Simulation summary

When SiH<sub>2</sub>(CH<sub>3</sub>)<sub>2</sub>(ads) on Ni(111) is calculated with rev-vdW-DF2 (remark: some starts fell apart, so it may be short-lived), the zero-point energy change on adsorption is 0 eV, the net Bader charge on the adsorbate is -0.03 e, the work function change on adsorption (one adsorbate per 0.85 nm²) is -0.03 eV and the highest harmonic wavenumber of the adsorbate is 3013 cm-1.
We ran rev-vdW-DF2 on SiCl<sub>3</sub>CH<sub>3</sub>/t-WSi<sub>2</sub>(112) (Si-terminated) and found that its zero-point energy change on adsorption is 0.01 eV, its net Bader charge on the adsorbate is -0.03 e, its work function change on adsorption (one adsorbate per 1.24 nm²) is 0.02 eV and its highest harmonic wavenumber of the adsorbate is 3033 cm-1.
We ran rev-vdW-DF2 on Al(CH<sub>3</sub>)<sub>2</sub>Cl(ads) on W(110) (remark: some starts fell apart, so it may be short-lived) and found that its zero-point energy change on adsorption is 0 eV, its net Bader charge on the adsorbate is -0.08 e, its work function change on adsorption (one adsorbate per 1.14 nm²) is -0.28 eV and its highest harmonic wavenumber of the adsorbate is 3023 cm-1.
We ran rev-vdW-DF2 on N<sub>2</sub>(ads) on Mo(111) and found that its zero-point energy change on adsorption is 0.01 eV, its net Bader charge on the adsorbate is -1.65 e, its work function change on adsorption (one adsorbate per 1.2 nm²) is 0.01 eV and its highest harmonic wavenumber of the adsorbate is 792 cm-1.
We ran rev-vdW-DF2 on TiCpCl3 adsorbed on Al-terminated γ-TiAl(110) and found that its zero-point energy change on adsorption is -0.01 eV, its net Bader charge on the adsorbate is -0.85 e, its work function change on adsorption (one adsorbate per 1.37 nm²) is -0.53 eV and its highest harmonic wavenumber of the adsorbate is 3162 cm-1.
We ran rev-vdW-DF2 on HCHO/t-MoSi<sub>2</sub>(112) (Si-terminated) and found that its zero-point energy change on adsorption is 0.11 eV, its net Bader charge on the adsorbate is -1.39 e, its work function change on adsorption (one adsorbate per 1.24 nm²) is -0.13 eV and its highest harmonic wavenumber of the adsorbate is 2995 cm-1.
We ran rev-vdW-DF2 on Al/Co-terminated CoAl(110) with adsorbed N<sub>2</sub> and found that its zero-point energy change on adsorption is 0.07 eV, its net Bader charge on the adsorbate is -0.32 e, its work function change on adsorption (one adsorbate per 0.91 nm²) is 0.16 eV and its highest harmonic wavenumber of the adsorbate is 2118 cm-1.
We ran rev-vdW-DF2 on adsorbed SiO on the Si-terminated (011) surface of MnP-type RhSi (axis convention b < a < c) and found that its zero-point energy change on adsorption is 0.05 eV, its net Bader charge on the adsorbate is -0.36 e, its work function change on adsorption (one adsorbate per 1.58 nm²) is 0.08 eV and its highest harmonic wavenumber of the adsorbate is 725 cm-1.
When adsorbed N(CH<sub>3</sub>)<sub>3</sub> on Al-terminated RuAl(100) is calculated with rev-vdW-DF2, the zero-point energy change on adsorption is 0.06 eV, the net Bader charge on the adsorbate is -0.15 e, the work function change on adsorption (one adsorbate per 1.07 nm²) is -0.85 eV and the highest harmonic wavenumber of the adsorbate is 3020 cm-1.
We ran rev-vdW-DF2 on Al[MeC(NiPr)2](CH<sub>3</sub>)<sub>2</sub> adsorbed on AlNi-terminated NiAl(110) (iPr-amd: N,N'-diisopropylacetamidinate) and found that its zero-point energy change on adsorption is 0 eV, its net Bader charge on the adsorbate is -0.10 e, its work function change on adsorption (one adsorbate per 1.64 nm²) is -0.11 eV and its highest harmonic wavenumber of the adsorbate is 3029 cm-1.
We ran rev-vdW-DF2 on AlCpI2 adsorbed on Al/Sc-terminated Al3Sc(111) and found that its zero-point energy change on adsorption is -0.04 eV, its net Bader charge on the adsorbate is -1.01 e, its work function change on adsorption (one adsorbate per 1.16 nm²) is -0.05 eV and its highest harmonic wavenumber of the adsorbate is 3130 cm-1.
When N/Ti-terminated TiN(100) with adsorbed HCHO is calculated with rev-vdW-DF2, the zero-point energy change on adsorption is 0.06 eV, the net Bader charge on the adsorbate is -0.94 e, the work function change on adsorption (one adsorbate per 1.07 nm²) is 0.56 eV and the highest harmonic wavenumber of the adsorbate is 2899 cm-1.
When SiCl3CH3 adsorbed on Ni/Si-terminated NiSi(111) is calculated with rev-vdW-DF2, the zero-point energy change on adsorption is 0.01 eV, the net Bader charge on the adsorbate is -0.04 e, the work function change on adsorption (one adsorbate per 1.16 nm²) is -0.13 eV and the highest harmonic wavenumber of the adsorbate is 3036 cm-1.
We ran rev-vdW-DF2 on HCOOH adsorbed on Ir(111) and found that its zero-point energy change on adsorption is 0.01 eV, its net Bader charge on the adsorbate is 0.02 e, its work function change on adsorption (one adsorbate per 1.03 nm²) is -0.77 eV and its highest harmonic wavenumber of the adsorbate is 3016 cm-1.
We ran rev-vdW-DF2 on CH3F adsorbed on Ru/Si-terminated CsCl-type RuSi(110) and found that its zero-point energy change on adsorption is 0.02 eV, its net Bader charge on the adsorbate is -0.03 e, its work function change on adsorption (one adsorbate per 0.97 nm²) is -0.58 eV and its highest harmonic wavenumber of the adsorbate is 3047 cm-1.
We ran rev-vdW-DF2 on CH<sub>3</sub>(ads) on Ru(0001) and found that its zero-point energy change on adsorption is 0.09 eV, its net Bader charge on the adsorbate is -0.29 e, its work function change on adsorption (one adsorbate per 1.02 nm²) is -0.38 eV and its highest harmonic wavenumber of the adsorbate is 2753 cm-1.
When ZrF4 adsorbed on Si-terminated ZrSi2(021) (axes c < a < b) is calculated with rev-vdW-DF2, the zero-point energy change on adsorption is 0.02 eV, the net Bader charge on the adsorbate is -0.60 e, the work function change on adsorption (one adsorbate per 0.92 nm²) is 0.60 eV and the highest harmonic wavenumber of the adsorbate is 638 cm-1.
When cyclo[CH<sub>2</sub>CH<sub>2</sub>CH<sub>2</sub>CH<sub>2</sub>CH<sub>2</sub>CH<sub>2</sub>CH<sub>2</sub>CH<sub>2</sub>]/θ-CuAl<sub>2</sub>(001) (Al-terminated) is calculated with rev-vdW-DF2, the zero-point energy change on adsorption is -0.01 eV, the net Bader charge on the adsorbate is -0.10 e, the work function change on adsorption (one adsorbate per 1.46 nm²) is -0.19 eV and the highest harmonic wavenumber of the adsorbate is 2975 cm-1.
When ZnF<sub>2</sub>(ads) on Rh(111) is calculated with rev-vdW-DF2 (remark: some starts fell apart, so it may be short-lived), the zero-point energy change on adsorption is 0 eV, the net Bader charge on the adsorbate is -0.34 e, the work function change on adsorption (one adsorbate per 1.01 nm²) is 1.20 eV and the highest harmonic wavenumber of the adsorbate is 605 cm-1.
We ran rev-vdW-DF2 on adsorbed HCN on Al-terminated Al<sub>3</sub>Ta(110) and found that its zero-point energy change on adsorption is 0.04 eV, its net Bader charge on the adsorbate is -2.44 e, its work function change on adsorption (one adsorbate per 1.4 nm²) is 0.03 eV and its highest harmonic wavenumber of the adsorbate is 2766 cm-1.
We ran rev-vdW-DF2 on Ti(N(CH3)2)3Cp adsorbed on Si/Ti-terminated C54-TiSi2(131) (axes a < b < c) (remark: some starts fell apart, so it may be short-lived) and found that its zero-point energy change on adsorption is 0 eV, its net Bader charge on the adsorbate is -0.25 e, its work function change on adsorption (one adsorbate per 1.84 nm²) is -0.93 eV and its highest harmonic wavenumber of the adsorbate is 3144 cm-1.
We ran rev-vdW-DF2 on MoOBr4 adsorbed on Si-terminated Mo3Si(110) and found that its zero-point energy change on adsorption is 0.01 eV, its net Bader charge on the adsorbate is -2.00 e, its work function change on adsorption (one adsorbate per 1.35 nm²) is 0.80 eV and its highest harmonic wavenumber of the adsorbate is 567 cm-1.
When adsorbed CH<sub>3</sub> on Si-terminated Mo<sub>5</sub>Si<sub>3</sub>(110) is calculated with rev-vdW-DF2, the zero-point energy change on adsorption is 0.14 eV, the net Bader charge on the adsorbate is -0.40 e, the work function change on adsorption (one adsorbate per 1.01 nm²) is -0.21 eV and the highest harmonic wavenumber of the adsorbate is 3021 cm-1.
When CoCp2 adsorbed on Co(0001) is calculated with rev-vdW-DF2, the zero-point energy change on adsorption is 0.08 eV, the net Bader charge on the adsorbate is 0.36 e, the work function change on adsorption (one adsorbate per 1.33 nm²) is -1.78 eV and the highest harmonic wavenumber of the adsorbate is 3159 cm-1.
We ran rev-vdW-DF2 on CH<sub>3</sub>F(ads) on PtSi(011) (b < a < c setting) with outermost Si layer and found that its zero-point energy change on adsorption is 0.02 eV, its net Bader charge on the adsorbate is -0.04 e, its work function change on adsorption (one adsorbate per 1.58 nm²) is -0.08 eV and its highest harmonic wavenumber of the adsorbate is 3030 cm-1.
We ran rev-vdW-DF2 on CH<sub>2</sub>NH adsorbed on the ScSi (010) face terminated by scandium and silicon (c axis shortest, b axis longest) and found that its zero-point energy change on adsorption is -0.03 eV, its net Bader charge on the adsorbate is -1.10 e, its work function change on adsorption (one adsorbate per 1.16 nm²) is 0.29 eV and its highest harmonic wavenumber of the adsorbate is 3403 cm-1.
When atomic I adsorbed on N-terminated ε-TaN(10-11) is calculated with rev-vdW-DF2, the zero-point energy change on adsorption is 0.01 eV, the net Bader charge on the adsorbate is -0.48 e, the work function change on adsorption (one adsorbate per 1.12 nm²) is 0.07 eV and the highest harmonic wavenumber of the adsorbate is 119 cm-1.
When CH3OH adsorbed on Al/Rh-terminated RhAl(110) is calculated with rev-vdW-DF2, the zero-point energy change on adsorption is 0.04 eV, the net Bader charge on the adsorbate is -0.11 e, the work function change on adsorption (one adsorbate per 1.01 nm²) is -0.85 eV and the highest harmonic wavenumber of the adsorbate is 3457 cm-1.
We ran rev-vdW-DF2 on adsorbed SiH<sub>3</sub>F on Si-terminated CoSi<sub>2</sub>(111) and found that its zero-point energy change on adsorption is 0.02 eV, its net Bader charge on the adsorbate is -0.04 e, its work function change on adsorption (one adsorbate per 1.12 nm²) is 0.41 eV and its highest harmonic wavenumber of the adsorbate is 2167 cm-1.
We ran rev-vdW-DF2 on Al/Ir-terminated IrAl(110) with adsorbed AlH<sub>2</sub>I (remark: a bond is so stretched that an adsorbate may be little more than its pieces) and found that its zero-point energy change on adsorption is 0.05 eV, its net Bader charge on the adsorbate is 0.86 e, its work function change on adsorption (one adsorbate per 1.02 nm²) is -0.21 eV and its highest harmonic wavenumber of the adsorbate is 1938 cm-1.
When Co/Si-terminated CoSi(100) with adsorbed N<sub>2</sub> is calculated with rev-vdW-DF2, the zero-point energy change on adsorption is 0.06 eV, the net Bader charge on the adsorbate is -0.25 e, the work function change on adsorption (one adsorbate per 1.17 nm²) is 0.16 eV and the highest harmonic wavenumber of the adsorbate is 2152 cm-1.
When Al(CH3CH(CH2)CH3)2(CH3CH(CH3)O) adsorbed on Al-terminated Al3Ti(110) is calculated with rev-vdW-DF2 (remark: some starts fell apart, so it may be short-lived), the zero-point energy change on adsorption is -0.02 eV, the net Bader charge on the adsorbate is -0.65 e, the work function change on adsorption (one adsorbate per 1.87 nm²) is -0.28 eV and the highest harmonic wavenumber of the adsorbate is 3018 cm-1.